DFT results

Ga1 Nb6 Pd1 [P-3] / SCAN+rVV10 (remark: doubtful: it includes the strain energy of another functional's geometry) / relative energy vs. Pm-3 ordering: -25.61 meV atom⁻¹
SrMg2NiF8 [P2/m], spins 120° spiral / LDA / largest on-site spin moment: 1.642 Bohr magnetons / energy relative to the FM-initialized state: -1.189 meV per Ni atom
Ge1 Mg2 O4 [C2/m], with the lattice vectors of Mg2SnO4 / r²SCAN / imaginary refractive index (589 nm): 0.000
C2 Ge3 Pb1 [P3m1], with the lattice vectors of SnGe3C2 / r²SCAN / average distance from each atom to its closest neighbor: 2.036 Å / Pb-site bond length averaged over the 3 nearest neighbours: 2.256 Å
Ga1 Si1 Zr6 [P-6m2] / PET-OMAD-S (machine-learned potential) / C44: 48.28 GPa / Poisson's ratio νH in the Hill approximation: 0.394
Co2 Mg2 Sn1 [P4/mbm] / SevenNet-l3i5 (machine-learned potential) / shear modulus (VRH average): 22.67 GPa / VRH Young's modulus: 61.95 GPa / C11: 128.5 GPa / C12: 91.60 GPa / C13: 50.64 GPa / C33: 86.82 GPa
C1 Ta2 [I4/mcm], with the lattice vectors of Mn2C / PBEsol / average distance from each atom to its closest neighbor: 2.082 Å / Ta-site bond length averaged over the 4 nearest neighbours: 2.082 Å
Co2 Fe3 Sn3 [Pmmm] / PBEsol / E_form: 0.1 eV/atom